A neutral In vacancy (VIn) in hexagonal InGaO3 [P63/mmc] (30-atom cell, chemical potentials of the pure elements) was studied in DFT-PBE, where its energy of formation equals 8.6 eV. Within MACE-MPA-0 (machine-learned potential), a neutral O vacancy (VO) (site 4 of 4) in orthorhombic CaPbTi2O6 [Pmm2] (30-atom cell, chemical potentials of the pure elements) (remark: doubtful: it relaxed to a cell whose proportions differ from the given one's by over 8%) is found to have an energy of formation of 5.0 eV. A neutral O vacancy (VO) in cubic ZnO [F-43m] (supercell size: 32 atoms, chemical potential limit: O-rich) was studied in DFT-r2SCAN, where its energy of formation equals 4.1 eV. A neutral In vacancy (VIn) (site 1 of 2) in rhombohedral BiIn2GaO6 [R3] (30-atom cell, chemical potentials of the pure elements) was studied in PET-OMat-S (machine-learned potential), where its energy of formation equals 5.4 eV.